crystal & system & theory & remark & result \\
\hline
monoclinic HfO2(010) sandwiched between TiN(001) electrodes & Hf atom (bonded to 7 O at 1.96 to 2.78 Å; 2.9 Å into the monoclinic HfO2(010) from the electrode's outer plane) in a stack & r²SCAN & one small model of the interface; the stack has a lower, rebuilt form & ground-state atoms-in-molecules (AIM) charge on Hf 2.73 e; electron accumulation on the atom upon its core ionization, counted over bands within approx. 1 eV of the Fermi level 0.44 \\
chlorinated monoclinic HfO2(-111), with 2.3 terminal Cl and 6.9 bridging Cl per nm² & surface Hf atom (bonded to 6 O and Cl; 2.9 Å below the surface's top heavy atom; one of 3 alike) & r²SCAN on r²SCAN+rVV10 geometries & - & initial-state Bader charge of Hf (no core hole) 2.62 e; final-state partial charge on Hf from Bader analysis, including the charge of the core hole 2.73 e \\
adsorbate-free β-Si3N4(0001) & Hf atom (in C9H24HfN3; bonded to 3 N, H and 2 C, and to N of the surface) of the adsorbed product of the step Hf(NEtMe)4 → Hf(NEtMe)3* + NEtMe*, adsorbed at a surface density of 0.67 × 10¹⁴ per cm² & r²SCAN on r²SCAN+rVV10 geometries & the surface is metastable, as it has a lower form; the product may have lower forms & initial-state Bader charge of Hf (no core hole) 2.31 e \\
amorphous SiO2 with 4.1 OH groups/nm² & Hf atom (in HfI2; bonded to 2 I, and to 2 O of the surface) of the adsorbed product of the step O-H* + O-HfI3* → (O)2HfI2* + HI (earlier: HfI4 binds at O-H and loses I as HI), adsorbed at a surface density of 0.69 × 10¹⁴ per cm² & r²SCAN on r²SCAN+rVV10 geometries & one small patch, and a learned potential made the glass; the surface is metastable, as it has a lower form; the product may have lower forms & initial-state Bader charge of Hf (no core hole) 2.32 e; final-state partial charge on Hf from Bader analysis, including the charge of the core hole 2.26 e; change in adsorbate Bader electron population from the ground state to the core-hole state (overestimates electron transfer) 0.37 \\